- near-interfacial V_O defect with one H atom added, a-HfO2 on a-In3GaZn2O8, 0.1 Å into the amorphous HfO2 from interface 1: HSE06 (remark: one site in one model; the defect moves or rebonds away from this site; a lower structure may be missing; the passivant doesn't stay bonded at the defect; binding against interstitial H probably comes from the glass's unlike sites, not an attraction; includes a wider rearrangement of the stack; not checked against measurements) H binding energy relative to interstitial H 5.6 Å into a-HfO2, positive if bound, EF at midgap of a-In3GaZn2O8 0.53 eV